Calculated properties

Task: estimate the r²SCAN result for an O atom (bonded to 2 In, 1 Ga and 1 Zn; 3.93 Å from the defect) at an O vacancy (charge 0; the missing O was bonded to 1 In and 2 Ga; nearest metals Ga at 1.6 Å, Ga at 1.8 Å, In at 2.3 Å, Zn at 2.9 Å and Zn at 3.0 Å) in amorphous InGaZnO4 (remark: such values missed their lab check; a learned potential made the glass).
Answer: quadrupole coupling C_Q of ¹⁷O 4.60 MHz and field-gradient asymmetry η 0.19